Computed values

interstitial Si near the interface of HfO2/SiO2 on Si(001), 2.6 Å into the amorphous SiO2 from interface 1, the upper (001) face of Si against SiO2, bonded to 2 O at charge +2, bonded to 1 O + 2 Si at charge -2; TASK (remark: one site in one model; shallow levels aren't counted; includes a wider rearrangement of the stack; the defect moves or rebonds away from this site); energetically favored charge state with EF at the VBM of silicon: 0.00 e; stable charge q with the Fermi energy at the bottom of the Si conduction band: -2 e
interstitial hydrogen near the interfaces of a Hf0.5Zr0.5O2/SiO2 bilayer dielectric on Si(001), 2.3 Å into the amorphous Hf0.5Zr0.5O2 from interface 2, the first interface of SiO2 with Hf0.5Zr0.5O2, bonded to 1 O at charge +1, bonded to 2 Hf at charge -1; HISS (remark: one site in one model; shallow levels aren't counted; includes a wider rearrangement of the stack); energetically favored charge state with EF at the VBM of silicon: 1 e; stable charge q with the Fermi energy at the bottom of the Si conduction band: -1 e
Si vacancy with 3 added H atoms near the Si4O5N2/Si(001) interface, 1.0 Å into the Si from interface 1; TASK (remark: one site in one model; shallow levels aren't counted); energetically favored charge state with EF at the VBM of silicon: 1 e; stable charge q with the Fermi energy at the bottom of the Si conduction band: -1 e
silicon vacancy close to the Si(001)/Si2N2O interface, 3.5 Å into the Si from interface 2, at a site bonded to 4 Si; HISS (remark: one site in one model; shallow levels aren't counted; a nearby site is lower; a lower state of another sort isn't counted; includes a wider rearrangement of the stack; the carrier is trapped on other atoms nearby; its rebonding leaves an atom further out short of a bond); energetically favored charge state with EF at the VBM of silicon: 1 e; stable charge q with the Fermi energy at the bottom of the Si conduction band: -2 e
a Si vacancy near the interface of SiO2 on Si(111), 4.7 Å into the Si from interface 2, at a site bonded to 4 Si; r2SCAN meta-GGA (remark: one site in one model; shallow levels aren't counted); energetically favored charge state with EF at the VBM of silicon: 0.00 e; stable charge q with the Fermi energy at the bottom of the Si conduction band: -1 e